Simulation summary

Task: estimate the LDA result for Ti2SSe3 (P3m1) (remark: doubtful).
Answer: density of states within about 0.2 eV of the Fermi level 0.336 states/eV per atom

Task: estimate the r²SCAN result for monoclinic MoW2Si6 (C2/m, #12) (+1% biaxial (010) strain at constant perpendicular cell length).
Answer: density of states within about 0.2 eV of the Fermi level 0.074 states/eV per atom, energy relative to the unstrained cell 4.908 meV/atom and mean in-plane stress, positive in tension 5.726 GPa

Q: What does PBEsol give for orthorhombic AlGa (Cmmm, #65)?
A: The density of states within about 0.2 eV of the Fermi level is 0.387 states/eV per atom.

Q: What does r²SCAN give for a sheet of Sn2W2S4Te3Se?
A: The density of states within about 0.2 eV of the Fermi level is 0.321 states/eV per atom.

Q: What does PBEsol give for cubic ZnMg (Pm-3m, #221) (pressure: 2.5 GPa)?
A: The density of states within about 0.2 eV of the Fermi level is 0.307 states/eV per atom and the mean Fermi velocity is 12.81 10⁵ m/s.

Q: What does r²SCAN give for hexagonal Al2ZnGeO6 (P-6m2, #187)?
A: The density of states within about 0.2 eV of the Fermi level is 0.069 states/eV per atom.

Q: What does r²SCAN give for B2 CoAl (Pm-3m)?
A: The density of states within about 0.2 eV of the Fermi level is 0.372 states/eV per atom and the mean Fermi velocity is 2.972 10⁵ m/s.

Task: estimate the PBEsol result for monoclinic Si4CSn3 (Pm, #6) (remark: doubtful: the k-mesh, or the interpolation on it, may be too coarse).
Answer: density of states within about 0.2 eV of the Fermi level 0.203 states/eV per atom

Q: What does PBE give for tetragonal LiReSbBi (I4/mmm, #139)?
A: The density of states within about 0.2 eV of the Fermi level is 0.680 states/eV per atom and the spin polarisation near the Fermi level is 7.65 %.

Task: estimate the PBE+D3(BJ) result for trigonal PtTiHfSe6 (P3m1, #156) (+4.5% biaxial (0001) strain at constant perpendicular cell length) (remark: doubtful).
Answer: density of states within about 0.2 eV of the Fermi level 0.257 states/eV per atom

When unstrained FePd3 (Cu3Au type, Pm-3m) is measured, the ordered moment is 2.7 μB (for Fe).
Q: What does LDA (VWN) give for L12 FePd3 (under biaxial strain of +2.4% in the (001) plane)?
A: The density of states within about 0.2 eV of the Fermi level is 0.967 states/eV per atom, the mean Fermi velocity is 2.852 10⁵ m/s, the spin polarisation near the Fermi level is -46.52 % and the largest spin moment on one atom is 3.296 μB.

Task: estimate the LDA result for tetragonal SnTaCa2O6 (P4/mmm, #123) (pressure: 10 GPa).
Answer: density of states within about 0.2 eV of the Fermi level 0.389 states/eV per atom

Q: What does PBEsol give for WSiC2 (P3m1)?
A: The density of states within about 0.2 eV of the Fermi level is 0.268 states/eV per atom, the mean Fermi velocity is 4.625 10⁵ m/s, the shear modulus (Hill average) is 111.0 GPa, the Young's modulus (Hill average) is 287.7 GPa, the elastic constant C11 is 412.2 GPa and the elastic constant C12 is 136.3 GPa.

Task: estimate the PBE result for rhombohedral FeRuBi2O6 (R3, #146) (under biaxial strain of +1% in the (0001) plane) (remark: doubtful: the average over energy may be far from the value at the Fermi level itself, and can even change the other way).
Answer: density of states within about 0.2 eV of the Fermi level 0.626 states/eV per atom

Q: What does RPBE give for alpha-zirconium?
A: The density of states within about 0.2 eV of the Fermi level is 1.012 states/eV per atom and the mean Fermi velocity is 3.311 10⁵ m/s.

Q: What does r²SCAN give for NbZrN2 (P-6m2)?
A: The density of states within about 0.2 eV of the Fermi level is 0.366 states/eV per atom.